scandium indium aluminum nitride (ScIn$_{2}$AlN$_{4}$) (space group I$\bar{4}$) by r²SCAN -> length of lattice vector a 4.802 angstrom, cell parameter along the c axis 9.621 angstrom, ρ$_{calc}$ 5.352 g/cm³, mean nearest-neighbour distance 1.995 angstrom